Calculated properties

RbCa3FeTa3O13 (P21)
functional: r2SCAN
bulk modulus: 96 GPa

K$_{2}$Ti$_{5}$N$_{7}$ (R$\bar{3}$m, rhombohedral)
functional: r2SCAN
bulk modulus: 173 GPa

KCrP (P4/nmm, tetragonal)
functional: r2SCAN+rVV10
shear modulus: 11 GPa
Young's modulus: 28 GPa

NaLiLa6Co4Zn2B4 (P4mm)
functional: r2SCAN+rVV10
shear modulus: 30 GPa
Young's modulus: 72 GPa

LaAgOSe (P4/nmm)
functional: r2SCAN
bulk modulus: 74 GPa

LaIrC2 (P41)
functional: r2SCAN
formation energy: -0.42 eV/atom

dicalcium lead tetraoxide (Fd$\bar{3}$m, cubic)
functional: r2SCAN
shear modulus: 43 GPa
Young's modulus: 113 GPa

chalcopyrite-ordered In$_{0.5}$Ga$_{0.5}$As
functional: r2SCAN+rVV10
bulk modulus: 67 GPa

Ru2TaIn (Fm-3m)
functional: r2SCAN
density: 13.04 g/cm³
energy above competing phases: -83 meV/atom
cohesive energy: 6.17 eV/atom

MnGa$_{6}$(010) slab (P2$_{1}$/m, monoclinic)
functional: r2SCAN
remark: perhaps lowered by a distortion
surface energy: 0.78 J/m2

K$_{2}$CaCu$_{2}$Ge$_{2}$Se$_{6}$ (C2, monoclinic)
functional: the study of doping limits (r2SCAN, against HSE06's band edges)
p-type doping limit above the valence-band top: 0.68 eV
n-type doping limit below the conduction-band bottom: 1.23 eV
lower doping limit: 0.68 eV

full-Heusler ScCo$_{2}$Si
functional: r2SCAN
density: 6.34 g/cm³
energy above competing phases: 61 meV/atom
cohesive energy: 5.07 eV/atom
states at Fermi level: 0.22 per eV per atom

Mg$_{12}$Cd$_{5}$InSe$_{6}$S$_{12}$ (Cm, monoclinic)
functional: HSEsol
calculated band gap: 1.03 eV

TcTe$_{7}$S$_{4}$O$_{27}$F (P1, triclinic), compare: mixture
functional: LDA against the same mixture relaxed again
energy in LDA above the mixture of its competing phases: 77 meV per atom

YHf2B6 (P6/mmm), (20-21) surface
functional: r2SCAN
work function: 3.43 eV

monoclinic dimagnesium nickel tetrahydride
functional: r2SCAN
shear modulus: 41 GPa
Young's modulus: 99 GPa